Within HISS, MnZnGa [P4/nmm] (remark: doubtful) is found to have a lowest optical phonon at the zone centre (negative if imaginary) of 62.80 cm⁻¹.
Fe$_{2}$Ni$_{2}$Tl [R$\bar{3}$m, #166] was studied in TM, where its formation energy equals 0.21 eV/atom.
Within PBEsol, CaZn$_{2}$SiAs [I4mm, #107] is found to have a lowest optical phonon at the zone centre (negative if imaginary) of 63.71 cm⁻¹.
PtNi$_{3}$O$_{6}$ [R3, #146] (+1% biaxial strain in the (0001) plane) was studied in MACE-MPA-0 (machine-learned potential), where its volume equals 10.4 Å³/atom.
Within HSE06, Hf$_{6}$PtAl$_{2}$ [P$\bar{6}$2m, #189] (-1% biaxial strain in the (11-20) plane) is found to have a density of states within about 0.2 eV of the Fermi level of 0.557 states/eV per atom, an energy relative to the unstrained cell of 2.899 meV/atom and a mean in-plane stress, positive in tension of -2.366 GPa.
MgAl2SnO6 [R3] (+1% biaxial strain in the (0001) plane) was studied in r²SCAN, where its lattice constant a equals 5.061 Å, its lattice constant c equals 13.32 Å, its density equals 4.940 g/cm³, its mean distance to the nearest neighbour equals 1.912 Å, its shortest distance from Mg to its first shell of neighbours equals 2.050 Å and its longest distance from Mg to its first shell of neighbours equals 2.155 Å.
Within TASK, Li$_{9}$NSe$_{3}$ [Pm$\bar{3}$m, #221] is found to have a calculated band gap of 3.56 eV.
CrRu$_{2}$Ga [Fm$\bar{3}$m, #225] was studied in LDA (remark: without LO-TO splitting), where its highest zone-center phonon frequency equals 247 cm-1.